Compound, Symmetry, Case, Functional, Remark, Result, observed
Cs2SnCl3I3, R3m, -, DFT-PBEsol, -, hole effective mass (harmonic mean over directions) 0.583 m₀, -
As2Na2Sn, "Ibam, #72", -, DFT-PBEsol, doubtful, hole effective mass (harmonic mean over directions) 0.333 m₀, -
wurtzite SeZn, -, biaxially strained by +1.5% in the (0001) plane, DFT-PBE, -, hole effective mass (harmonic mean over directions) 0.231 m₀; strain-induced change in total energy 3.280 meV per atom; avg. in-plane stress (+ = tension) 1.638 GPa, "unstrained SeZn (zincblende, F-43m): hole mass = 0.6 m_e (300 K)"
BaSrTi2O6, P4/mmm, -, DFT-PBE, doubtful, hole effective mass (harmonic mean over directions) 1.166 m₀, -